First-principles data

When Y2MnCo2 (Immm) is calculated with r²SCAN, the EFG tensor eigenvalue V$_{zz}$ for Y is -5.44 ×10²¹ V/m², the quadrupole asymmetry parameter for yttrium is 0.52, the EFG tensor eigenvalue V$_{zz}$ for Mn is 6.87 ×10²¹ V/m², the quadrupole asymmetry parameter for manganese is 0.07, the Mn quadrupolar coupling magnitude is 54.8 MHz and the highest Mn NQR frequency is 16.4 MHz. We ran r²SCAN on rhombohedral Ag$_2$Mg$_{15}$Sr$_2$ (R$\bar{3}$m, #166) and found that its EFG tensor eigenvalue V$_{zz}$ for Sr is 0.40 ×10²¹ V/m², its quadrupole asymmetry parameter for strontium is 0.00, its Sr quadrupolar coupling magnitude is 2.96 MHz, its highest Sr NQR frequency is 0.493 MHz, its EFG tensor eigenvalue V$_{zz}$ for Ag is 1.28 ×10²¹ V/m² and its quadrupole asymmetry parameter for silver is 0.00. We ran r²SCAN on Ce2RuZn4 (P4/nmm) and found that its EFG tensor eigenvalue V$_{zz}$ for Ru is 21.4 ×10²¹ V/m², its quadrupole asymmetry parameter for ruthenium is 0.01, its Ru quadrupolar coupling magnitude is 239 MHz, its highest Ru NQR frequency is 71.6 MHz, its EFG tensor eigenvalue V$_{zz}$ for Zn is 3.92 ×10²¹ V/m² and its quadrupole asymmetry parameter for zinc is 0.60. When monoclinic TiY$_5$As$_6$ (C2/m, #12) is calculated with r²SCAN, the EFG tensor eigenvalue V$_{zz}$ for Ti is 0.34 ×10²¹ V/m², the quadrupole asymmetry parameter for titanium is 0.18, the Ti quadrupolar coupling magnitude is 2.05 MHz and the highest Ti NQR frequency is 0.438 MHz. We ran r²SCAN on tetragonal PtIrYSi$_2$ (P4/nmm, #129) and found that its EFG tensor eigenvalue V$_{zz}$ for Y is 2.67 ×10²¹ V/m² and its quadrupole asymmetry parameter for yttrium is 0.00. When Mn2Pt5Cu (I4/mmm) is calculated with r²SCAN, the EFG tensor eigenvalue V$_{zz}$ for Mn is 1.80 ×10²¹ V/m², the quadrupole asymmetry parameter for manganese is 0.13, the Mn quadrupolar coupling magnitude is 14.4 MHz, the highest Mn NQR frequency is 4.30 MHz, the EFG tensor eigenvalue V$_{zz}$ for Cu is -1.73 ×10²¹ V/m² and the quadrupole asymmetry parameter for copper is 0.00. When triclinic TaTi$_2$ (P$\bar{1}$, #2) is calculated with r²SCAN, the EFG tensor eigenvalue V$_{zz}$ for Ta is 7.78 ×10²¹ V/m², the quadrupole asymmetry parameter for tantalum is 0.75, the Ta quadrupolar coupling magnitude is 596 MHz and the highest Ta NQR frequency is 120 MHz. When hexagonal NiZrC (P$\bar{6}$2m, #189) is calculated with r²SCAN, the EFG tensor eigenvalue V$_{zz}$ for Zr is 1.75 ×10²¹ V/m², the quadrupole asymmetry parameter for zirconium is 0.89, the Zr quadrupolar coupling magnitude is 7.43 MHz, the highest Zr NQR frequency is 2.00 MHz, the EFG tensor eigenvalue V$_{zz}$ for Ni is 2.25 ×10²¹ V/m² and the quadrupole asymmetry parameter for nickel is 0.93. We ran r²SCAN on orthorhombic HfCe$_2$Se$_5$ (Pnma, #62) and found that its EFG tensor eigenvalue V$_{zz}$ for Hf is 11.3 ×10²¹ V/m², its quadrupole asymmetry parameter for hafnium is 0.98, its Hf quadrupolar coupling magnitude is 922 MHz and its highest Hf NQR frequency is 177 MHz. When orthorhombic CuCaSr$_2$ (Cmcm, #63) is calculated with r²SCAN, the EFG tensor eigenvalue V$_{zz}$ for Sr is -1.40 ×10²¹ V/m², the quadrupole asymmetry parameter for strontium is 0.58, the Sr quadrupolar coupling magnitude is 10.3 MHz, the highest Sr NQR frequency is 1.68 MHz, the EFG tensor eigenvalue V$_{zz}$ for Ca is 1.17 ×10²¹ V/m² and the quadrupole asymmetry parameter for calcium is 0.03. When hexagonal Zr$_4$C$_2$BiS (P$\bar{6}$m2, #187) is calculated with r²SCAN, the EFG tensor eigenvalue V$_{zz}$ for C is 0.34 ×10²¹ V/m², the quadrupole asymmetry parameter for carbon is 0.00, the EFG tensor eigenvalue V$_{zz}$ for Bi is -52.5 ×10²¹ V/m², the quadrupole asymmetry parameter for bismuth is 0.00, the Bi quadrupolar coupling magnitude is 536 MHz and the highest Bi NQR frequency is 89.4 MHz. We ran r2SCAN+rVV10 on orthorhombic antimony selenobromide (SbSeBr) (Pnma, #62) and found that its EFG tensor eigenvalue V$_{zz}$ for Br is -20.2 ×10²¹ V/m², its quadrupole asymmetry parameter for bromine is 0.43, its Br quadrupolar coupling magnitude is 151 MHz and its highest Br NQR frequency is 77.8 MHz. When monoclinic Ag$_5$SbO$_5$ (C2/m, #12) is calculated with r²SCAN, the EFG tensor eigenvalue V$_{zz}$ for Sb is 11.7 ×10²¹ V/m², the quadrupole asymmetry parameter for antimony is 0.28, the Sb quadrupolar coupling magnitude is 153 MHz and the highest Sb NQR frequency is 45.3 MHz. We ran r²SCAN on hexagonal Zn$_3$Mg$_4$ (P6$_3$/m, #176) and found that its EFG tensor eigenvalue V$_{zz}$ for Zn is 2.26 ×10²¹ V/m², its quadrupole asymmetry parameter for zinc is 0.27, its Zn quadrupolar coupling magnitude is 6.66 MHz and its highest Zn NQR frequency is 1.97 MHz. We ran r2SCAN+rVV10 on monoclinic InHgCuTe$_3$ (Cm, #8) and found that its EFG tensor eigenvalue V$_{zz}$ for Cu is 1.36 ×10²¹ V/m², its quadrupole asymmetry parameter for copper is 0.94, its Cu quadrupolar coupling magnitude is 7.25 MHz, its highest Cu NQR frequency is 4.12 MHz, its EFG tensor eigenvalue V$_{zz}$ for In is -4.51 ×10²¹ V/m² and its quadrupole asymmetry parameter for indium is 0.77. We ran r²SCAN on Y2Ni2B2CN (P4mm) and found that its EFG tensor eigenvalue V$_{zz}$ for N is -1.18 ×10²¹ V/m², its quadrupole asymmetry parameter for nitrogen is 0.00, its N quadrupolar coupling magnitude is 0.582 MHz and its highest N NQR frequency is 0.437 MHz. We ran r²SCAN on Ag2RhF5 (Cmcm) and found that its EFG tensor eigenvalue V$_{zz}$ for Ag is 6.67 ×10²¹ V/m², its quadrupole asymmetry parameter for silver is 0.48, its EFG tensor eigenvalue V$_{zz}$ for Rh is 9.91 ×10²¹ V/m² and its quadrupole asymmetry parameter for rhodium is 0.06. We ran r²SCAN on tetragonal Fe$_2$Ta$_2$Y (I4/mmm, #139) and found that its EFG tensor eigenvalue V$_{zz}$ for Fe is -0.52 ×10²¹ V/m² and its quadrupole asymmetry parameter for iron is 0.00. We ran r²SCAN on monoclinic Rh$_2$RuLa$_8$ (C2/m, #12) and found that its EFG tensor eigenvalue V$_{zz}$ for Ru is -5.95 ×10²¹ V/m², its quadrupole asymmetry parameter for ruthenium is 0.59, its Ru quadrupolar coupling magnitude is 66.1 MHz, its highest Ru NQR frequency is 18.7 MHz, its EFG tensor eigenvalue V$_{zz}$ for Rh is -8.25 ×10²¹ V/m² and its quadrupole asymmetry parameter for rhodium is 0.37. We ran r2SCAN+U on triclinic CoZnF$_5$ (P$\bar{1}$, #2) and found that its EFG tensor eigenvalue V$_{zz}$ for Zn is 3.17 ×10²¹ V/m², its quadrupole asymmetry parameter for zinc is 0.29, its Zn quadrupolar coupling magnitude is 9.34 MHz and its highest Zn NQR frequency is 2.76 MHz. We ran r2SCAN+rVV10 on monoclinic NpAg$_2$Cs$_2$Te$_4$ (C2/m, #12) and found that its EFG tensor eigenvalue V$_{zz}$ for Cs is -4.84 ×10²¹ V/m², its quadrupole asymmetry parameter for cesium is 0.09, its Cs quadrupolar coupling magnitude is 0.401 MHz, its highest Cs NQR frequency is 0.086 MHz, its EFG tensor eigenvalue V$_{zz}$ for Ag is -1.03 ×10²¹ V/m² and its quadrupole asymmetry parameter for silver is 0.39. When tetragonal Mn$_2$TlRb$_2$Cl$_7$ (I4/mmm, #139) is calculated with r2SCAN+U+rVV10, the EFG tensor eigenvalue V$_{zz}$ for Mn is -0.84 ×10²¹ V/m², the quadrupole asymmetry parameter for manganese is 0.00, the Mn quadrupolar coupling magnitude is 6.74 MHz and the highest Mn NQR frequency is 2.02 MHz. When tetragonal PdLaBa$_2$ (P4/nmm, #129) is calculated with r²SCAN, the EFG tensor eigenvalue V$_{zz}$ for La is 6.44 ×10²¹ V/m², the quadrupole asymmetry parameter for lanthanum is 0.00, the La quadrupolar coupling magnitude is 32.1 MHz and the highest La NQR frequency is 6.87 MHz. We ran r²SCAN on monoclinic Cu$_2$AgF$_8$ (P2$_1$/c, #14) and found that its EFG tensor eigenvalue V$_{zz}$ for Ag is -19.3 ×10²¹ V/m², its quadrupole asymmetry parameter for silver is 0.13, its EFG tensor eigenvalue V$_{zz}$ for Cu is -23.2 ×10²¹ V/m², its quadrupole asymmetry parameter for copper is 0.03, its Cu quadrupolar coupling magnitude is 124 MHz and its highest Cu NQR frequency is 61.8 MHz.